lanthanum scandium aluminum oxide (LaScAl2O6) in R32; MACE-MPA-0 (machine-learned potential); energy of formation -3.3 eV/atom